Calculated properties

| Formula | Space group | Method | Atomic volume [A^3/atom] |
|---|---|---|---|
| RuCoNiCu2Al5 | Amm2 | SevenNet-l3i5 (machine-learned potential) | 13 |